First-principles data

* Be on Mo's site in amorphous MoN, mean over sites: PBEsol on r²SCAN geometries (remark: not checked against measurements; a learned potential made the glass; other atoms move most in some hops; sites were chosen for an easy hop of the host's atom) energy barrier for hopping into an adjacent Mo vacancy 0.55 eV